Al(N(CH3)2)Cp adsorbed on Al/Ru-terminated RuAl(110) by optB88-vdW//rev-vdW-DF2 (remark: the same calculation in rev-vdW-DF2 missed its lab check; an adsorbate's ring lies on the surface, and has nearly left its metal; some starts fell apart, so it may be short-lived) => ΔE_f [Al(s), CH4(g), NH3(g), H2(g) reference] 4.33 eV
interstitial-type O defect near the boundary of non-crystalline HfO2 on non-crystalline InGaZn4O7, 0.3 Å into the amorphous HfO2 from interface 2, bonded to 1 O at charge +2, bonded to 1 Hf + 1 In + 1 Zn at charge -2, Fermi level at the VBM of amorphous InGaZn4O7, against O2 molecules by HSE06 hybrid DFT (remark: one site in one model; includes a wider rearrangement of the stack; not converged with the cell's size; its depth differs with its charge; not checked against measurements) => defect formation energy in charge state +2 -1.51 eV
interstitial-type Zn defect near the boundary of non-crystalline Al2O3 on non-crystalline InGa3Zn2O8, 1.6 Å into the amorphous Al2O3 from interface 2, bonded to 4 O at charge +2, Fermi level at the VBM of amorphous InGa3Zn2O8, against hcp Zn by HISS (remark: one site in one model; a hybrid's energy for a metal is a doubtful reference; not checked against measurements) => defect formation energy in charge state +2 -7.34 eV
near-interface V_S, amorphous HfO2 on 1L MoS2, 1.5 Å into the monolayer MoS2 from interface 1, at a site bonded to 3 Mo, Fermi level at the VBM of monolayer MoS2, against orthorhombic S8 by HISS (remark: one site in one model; not checked against measurements) => defect formation energy in charge state +1 2.98 eV, defect formation energy in charge state 0 3.19 eV, defect formation energy in charge state -2 6.29 eV